Calculated properties

According to mBEEF, tetragonal Co2 Ru1 Si2 (#139) (+2% biaxial strain parallel to (001)) has a density of states within about 0.2 eV of the Fermi energy of 0.501 states/eV per atom, a spin polarisation of the electronic states near the Fermi level of -54.27 %, a highest spin magnetic moment among all atomic sites of 1.281 μB, an elastic strain energy of -14.77 meV atom⁻¹ and a direction-averaged in-plane stress σip (positive for tension) of 2.140 GPa.